Formula	System	Method	Remark	Closest Ge–S contact around 5-coordinate Ge [Å]	Longest Ge–S contact around Ge in 5-fold coordination [Å]	Closest Si–S contact around 3-coordinate Si [Å]	Longest Si–S contact around Si in 3-fold coordination [Å]
SnS-type monolayer SiGeS$_2$ with Si and S in the upper half and Ge and S in the lower half	relaxed from a polar initial structure	r2SCAN+rVV10	not checked against measurements; another form is lower than the polar one	2.38	3.53	2.30	2.31